[CAM-B3LYP] ordered GaP0.5As0.25Sb0.25 (P3m1): calculated E_gap = 2.74 eV